Q: What does the study of adsorption in HSE06+D4 (starting from r2SCAN's structures) give for the (110) surface of LiNiSbO4 (space group P4122) (slab: large)?
A: The energy of adsorption of NH$_{3}$ from the D4-corrected HSE06 hybrid functional is -1.09 eV.